Crystal & Symmetry & System & Theory & Remark & Result \\
\hline
diamond cubic Si & Fd-3m & C on Si's site next to interstitial Co, net spin 2 μB at charge +1 and 1 μB at charge 0 & DD-r2SCAN & the pair isn't bound at some charges; such values missed their lab check & emission width at 0 K (electron capture at charge +1) 0.21 eV \\
monoclinic zirconium dioxide & P21/c, monoclinic & carbon at an interstitial site (C_i), M_tot = 1 μ_B at q = +3, M_tot = 0 μ_B at q = +2, metastable state at q = +3 & DD-r2SCAN & one charge is never the lowest (negative U); such values missed their lab check & emission width at 0 K (electron capture at charge +3) 0.70 eV \\